Computed values

According to r2SCAN meta-GGA, a metal with a share of the trapped electrons at interstitial H (charge -1; with two electrons trapped on metals) in amorphous InGaZnO₄ with a low mass density of 5.53 g cm⁻³ (remark: such values missed their lab check, which had only other elements; a learned potential made the glass; some sites may ionize in a larger cell; some sites aren't minima in HSE06; most sites include a lasting rearrangement of the glass; most sites are probably less stable than at charge +1) has a mean magnitude of the ¹¹⁵In quadrupolar coupling constant C_Q over the 5 sites coordinated by 5 O of 199 MHz.

At the LAK on r2SCAN geometries level, the metal atom (of those within 4 Å) whose 1s level changes most at an O vacancy (charge +2) in In-Ga-Zn oxide (amorphous, 2:1:2 metal atomic ratio) (remark: such values missed their lab check, which had only other elements; a learned potential made the glass; some sites include a lasting rearrangement of the glass) shows a mean magnitude of the ¹¹⁵In quadrupolar coupling constant C_Q over 9 sites where that atom is In of 314 MHz, a ¹¹⁵In quadrupole coupling e²qQ/h (C_Q), smallest magnitude among 9 sites occupied by In of 218 MHz, a ¹¹⁵In quadrupole coupling e²qQ/h (C_Q), largest magnitude among 9 sites occupied by In of 623 MHz, a SD (1σ) of abs(C_Q) for ¹¹⁵In over 9 In sites of 126 MHz, a mean magnitude of the ¹¹⁵In quadrupolar coupling constant C_Q over the 3 sites coordinated by 4 O of 381 MHz and a mean magnitude of the ¹¹⁵In quadrupolar coupling constant C_Q over the 4 sites coordinated by 5 O of 284 MHz.

At the r2SCAN meta-GGA level, a metal with a share of the trapped electrons at an O vacancy holding one H (charge -1; with two electrons trapped on metals) in amorphous indium-gallium oxide (1:2 In:Ga) (remark: such values missed their lab check, which had only other elements; a learned potential made the glass; some sites may ionize in a larger cell; most sites are probably less stable than at charge +1) shows a mean magnitude of the ¹¹⁵In quadrupolar coupling constant C_Q over 8 sites where that atom is In of 294 MHz, a ¹¹⁵In quadrupole coupling e²qQ/h (C_Q), smallest magnitude among 8 sites occupied by In of 175 MHz, a ¹¹⁵In quadrupole coupling e²qQ/h (C_Q), largest magnitude among 8 sites occupied by In of 489 MHz and a SD (1σ) of abs(C_Q) for ¹¹⁵In over 8 In sites of 102 MHz.

At the LAK on r2SCAN geometries level, a metal with a share of the trapped electrons at an O vacancy (charge 0) in In-Ga-Zn oxide (amorphous, 2:1:1 metal atomic ratio) (remark: such values missed their lab check, which had only other elements; a learned potential made the glass; some sites may ionize in a larger cell; some sites include a lasting rearrangement of the glass) shows a mean magnitude of the ¹¹⁵In quadrupolar coupling constant C_Q over 29 sites where that atom is In of 239 MHz, a ¹¹⁵In quadrupole coupling e²qQ/h (C_Q), smallest magnitude among 29 sites occupied by In of 124 MHz, a ¹¹⁵In quadrupole coupling e²qQ/h (C_Q), largest magnitude among 29 sites occupied by In of 412 MHz, a SD (1σ) of abs(C_Q) for ¹¹⁵In over 29 In sites of 77 MHz, a mean magnitude of the ¹¹⁵In quadrupolar coupling constant C_Q over the 5 sites coordinated by 3 O of 276 MHz and a mean magnitude of the ¹¹⁵In quadrupolar coupling constant C_Q over the 16 sites coordinated by 4 O of 235 MHz.

At the HSE06 on r2SCAN geometries level, a metal with a share of the trapped electrons at interstitial H (charge -1; with two electrons trapped on metals) in amorphous indium-gallium oxide (3:1 In:Ga) (remark: such values missed their lab check, which had only other elements; a learned potential made the glass; most sites may ionize in a larger cell; some sites aren't minima in HSE06; some sites include a lasting rearrangement of the glass; most sites are probably less stable than at charge +1) shows a mean magnitude of the ¹¹⁵In quadrupolar coupling constant C_Q over 25 sites where that atom is In of 266 MHz, a ¹¹⁵In quadrupole coupling e²qQ/h (C_Q), smallest magnitude among 25 sites occupied by In of 64 MHz, a ¹¹⁵In quadrupole coupling e²qQ/h (C_Q), largest magnitude among 25 sites occupied by In of 548 MHz, a SD (1σ) of abs(C_Q) for ¹¹⁵In over 25 In sites of 113 MHz, a mean magnitude of the ¹¹⁵In quadrupolar coupling constant C_Q over the 5 sites coordinated by 3 O of 359 MHz and a mean magnitude of the ¹¹⁵In quadrupolar coupling constant C_Q over the 13 sites coordinated by 4 O of 264 MHz.

At the LAK on r2SCAN geometries level, the metal atom (of those within 4 Å) whose 1s level changes most at an O vacancy (charge +2) in In-Ga-Zn oxide (amorphous, 2:1:3 metal atomic ratio) (remark: such values missed their lab check, which had only other elements; a learned potential made the glass) shows a mean magnitude of the ¹¹⁵In quadrupolar coupling constant C_Q over 4 sites where that atom is In of 384 MHz, a ¹¹⁵In quadrupole coupling e²qQ/h (C_Q), smallest magnitude among 4 sites occupied by In of 336 MHz, a ¹¹⁵In quadrupole coupling e²qQ/h (C_Q), largest magnitude among 4 sites occupied by In of 432 MHz and a SD (1σ) of abs(C_Q) for ¹¹⁵In over 4 In sites of 39 MHz.

According to LAK on r2SCAN geometries, the nearest metal to an H on metal at interstitial H (charge -1) in In-Ga-Zn oxide (amorphous, 3:1:1 metal atomic ratio) (remark: such values missed their lab check, which had only other elements; a learned potential made the glass; most sites include a lasting rearrangement of the glass; most sites probably have a lower form) has a mean magnitude of the ¹¹⁵In quadrupolar coupling constant C_Q over 10 sites where that atom is In of 285 MHz, a ¹¹⁵In quadrupole coupling e²qQ/h (C_Q), smallest magnitude among 10 sites occupied by In of 165 MHz, a ¹¹⁵In quadrupole coupling e²qQ/h (C_Q), largest magnitude among 10 sites occupied by In of 428 MHz, a SD (1σ) of abs(C_Q) for ¹¹⁵In over 10 In sites of 80 MHz, a size of the quadrupole coupling C_Q of ¹¹⁵In (mean over the 3 sites where it's bonded to 4 O and 1 H) of 301 MHz and a size of the quadrupole coupling C_Q of ¹¹⁵In (mean over the 7 sites where it's bonded to 5 O and 1 H) of 278 MHz.

At the HSE06 on r2SCAN geometries level, a metal with a share of the trapped electrons at an O vacancy holding one H (charge -1; with two electrons trapped on metals) in In-Ga-Zn oxide (amorphous, 4:2:3 metal atomic ratio) (remark: such values missed their lab check, which had only other elements; a learned potential made the glass; most sites may ionize in a larger cell; some sites include a lasting rearrangement of the glass; most sites are probably less stable than at charge +1) shows a mean magnitude of the ¹¹⁵In quadrupolar coupling constant C_Q over 18 sites where that atom is In of 278 MHz, a ¹¹⁵In quadrupole coupling e²qQ/h (C_Q), smallest magnitude among 18 sites occupied by In of 131 MHz, a ¹¹⁵In quadrupole coupling e²qQ/h (C_Q), largest magnitude among 18 sites occupied by In of 478 MHz, a SD (1σ) of abs(C_Q) for ¹¹⁵In over 18 In sites of 88 MHz, a mean magnitude of the ¹¹⁵In quadrupolar coupling constant C_Q over the 6 sites coordinated by 3 O of 320 MHz and a size of the quadrupole coupling C_Q of ¹¹⁵In (mean over the 3 sites where it's bonded to 3 O and 1 H) of 305 MHz.